DFT results

crystal, symmetry, system, functional, strain energy Es [meV per atom], "average in-plane normal stress (+ tensile, − compressive) [GPa]"
NiZrO3, R-3, +1.5% biaxial strain in the (10-10) plane, rigid-ion Morse (force field), 4.281, 3.829
rhombohedral NaZnSeH, No. 166, +1.5% (11-20) biaxial strain, r2SCAN meta-GGA, 1.729, 0.992